Simulation summary

ordered Nb<sub>2</sub>W<sub>0.5</sub>Mo<sub>2.5</sub> (P4/mmm), neutral point defect V<sub>Mo</sub> (site 1 of 3), 40 atoms per supercell / PBEsol / density of states N(E) averaged over approximately E<sub>F</sub> ± 0.4 eV: 0.669 states/eV per atom
ilmenite-type ZnSnO3 (R-3), (0001) surface, 18.7 Å film / r2SCAN / surface energy σ: 0.6 J/m^2
(110) Fr<sub>4</sub>TlBr<sub>5</sub> surface (I4), film thickness 16.0 Å / r2SCAN / surface energy σ: 0.1 J/m^2
CuAsSe<sub>2</sub> (Pnma), neutral point defect Se<sub>i</sub>, 32 atoms per supercell / rVV10 / displacement d<sub>max</sub> of the most displaced host atom: 1.448 Å
Zr<sub>6</sub>AlGa<sub>2</sub>N<sub>3</sub> (C2/m) / HSEsol / density of states N(E) averaged over approximately E<sub>F</sub> ± 0.4 eV: 0.297 states/eV per atom / E<sub>mix</sub> (ref. Zr<sub>2</sub>GaN and Zr<sub>2</sub>AlN, both R-3m): 3.377 meV per atom
(010) AgInTiS<sub>3</sub> surface (Cmcm), film thickness 15.1 Å / HSE06 / calculated E<sub>gap</sub>: 0.4 eV
FeCo7 (Fm-3m), neutral Fe-on-Co antisite (next to 12 Co), 32-atom cell, Fe-rich / r2SCAN / formation enthalpy: 0.0 eV
Cs2MoOF5 (I4mm), (100) surface, 6.4 Å film / r2SCAN / net magnetic moment μ: 0.1 μB/atom
BaCaZnTe<sub>3</sub> (Cmcm), neutral point defect V<sub>Zn</sub>, 36 atoms per supercell / GAM (remark: doubtful: the moment doesn't fit the electron count, so bands are partly filled on this k-mesh) / calculated max. energy gap near E<sub>F</sub>: 1.244 eV / calculated occupied-unoccupied gap: 0.000 eV
ordered In<sub>0.75</sub>Al<sub>0.25</sub>As (Amm2), point defect Ga<sub>In</sub> (site 1 of 2), sublattice concentration 1/12 / HSEsol / calculated max. energy gap near E<sub>F</sub>: 0.800 eV / calculated occupied-unoccupied gap: 0.800 eV
PdSnSe4 (P21/c) / HSE06 / density of states N(E) averaged over approximately E<sub>F</sub> ± 0.4 eV: 0.296 states/eV per atom
Cd4ZnSTe4 (R3m) / LDA (remark: doubtful: the gap is so narrow that the bands may be inverted) / electron effective mass: 0.04 m_e
(110) Hf<sub>2</sub>FePtSb<sub>2</sub> surface (I-42d), film thickness 8.8 Å / vdW-DF-cx / electron work function: 3.9 eV
Nb<sub>5</sub>Se<sub>4</sub> (I4/m), point defect Ca<sub>Nb</sub> (12-fold site), sublattice concentration 1/15 / HSE06 / density of states N(E) averaged over approximately E<sub>F</sub> ± 0.4 eV: 0.394 states/eV per atom
TlSnCl<sub>3</sub> (P-1), point defect In<sub>Sn</sub>, sublattice concentration 1/6 / rVV10 / calculated max. energy gap near E<sub>F</sub>: 1.170 eV / calculated occupied-unoccupied gap: 0.164 eV
(110) ordered Mg<sub>0.5</sub>Zn<sub>0.5</sub>Te surface (I-42d), film thickness 11.1 Å / PBEsol / surface energy σ: 0.3 J/m^2
Sr2Cu4AsSb3 (P-4m2), neutral Sr vacancy, 30-atom cell, from the pure elements / PET-OMAD-S (machine-learned potential) / formation enthalpy: 3.4 eV
Pb4S3Se (P-1), neutral Pb vacancy (next to 4 S and 2 Se), 32-atom cell / r2SCAN / mean outward relaxation of the nearest neighbours around the defect: 0.116 Å / displacement d<sub>max</sub> of the most displaced host atom: 0.202 Å
Cu<sub>2</sub>ZnSiS<sub>4</sub> (Pmn2<sub>1</sub>), point defect Sc<sub>Zn</sub>, sublattice concentration 1/4 / PBEsol / calculated max. energy gap near E<sub>F</sub>: 1.312 eV / calculated occupied-unoccupied gap: 0.000 eV [measured: undoped Cu2ZnSiS4 (orthorhombic wurtz-stannite, Pmn21): optical gap = 3.25 eV (optical band edge)]
CrPd<sub>3</sub>Pt (Cm) / r2SCAN / ν<sub>VRH</sub>: 0.368 / speed of sound (longitudinal, polycrystalline): 4.482 km s⁻¹ / polycrystalline transverse sound velocity: 2.046 km s⁻¹ / θ<sub>D</sub> from elastic constants: 279.3 K
TaNb<sub>5</sub> (F-43m) / OFR2 / calculated E<sub>gap</sub>: 0.0 eV
NiCu<sub>5</sub>Al<sub>2</sub> (Fddd), point defect Hg<sub>Al</sub>, sublattice concentration 1/8 / TM (remark: doubtful: it includes the strain energy of another functional's geometry) / substitution energy: 1.5 eV
InCuGa<sub>2</sub>O<sub>4</sub> (P-1) / HSE12s / density of states N(E) averaged over approximately E<sub>F</sub> ± 0.4 eV: 0.049 states/eV per atom
Mg<sub>2</sub>Ge (P4/nmm), point defect Pb<sub>Mg</sub> (12-fold site), sublattice concentration 1/16 / SOGGA11 / density of states N(E) averaged over approximately E<sub>F</sub> ± 0.4 eV: 0.244 states/eV per atom
(100) ScRh<sub>2</sub>Si<sub>2</sub> surface (I4/mmm), film thickness 7.9 Å / HSE06 / calculated E<sub>gap</sub>: 0.0 eV
V6PtIn (Pm-3) / r2SCAN / lattice constant a: 4.857 Å
(101) La<sub>4</sub>PdNi surface (P4/mcc), film thickness 9.5 Å / PBEsol / density of states N(E) averaged over approximately E<sub>F</sub> ± 0.2 eV: 1.289 states/eV per atom
Mn<sub>2</sub>Al (I4/mmm), point defect Co<sub>Mn</sub>, sublattice concentration 1/18 / r2SCAN / density of states N(E) averaged over approximately E<sub>F</sub> ± 0.4 eV: 0.814 states/eV per atom
RbZn<sub>2</sub>BO<sub>3</sub>Br<sub>2</sub> (R32), neutral point defect V<sub>B</sub>, 36 atoms per supercell / HSE06 / mean outward relaxation of the nearest neighbours around the defect: 0.180 Å / displacement d<sub>max</sub> of the most displaced host atom: 0.615 Å
(100) CoPTe surface (Pca2<sub>1</sub>), film thickness 5.8 Å / evGW0@r²SCAN / calculated E<sub>gap</sub>: 0.6 eV
Mg<sub>7</sub>In (Fm-3m) / LDA (remark: doubtful) / density of states N(E) averaged over approximately E<sub>F</sub> ± 0.4 eV: 0.421 states/eV per atom
Nb3S4 (P63/m), Zr substituting for Nb, 1 in 12 / r2SCAN / lattice constant a: 9.749 Å / lattice parameter c: 3.393 Å / ⟨d<sub>NN</sub>⟩ (dopant site, 8-fold coordination): 2.733 Å / ΔV<sub>atom</sub>/V<sub>atom</sub>: 2.040 %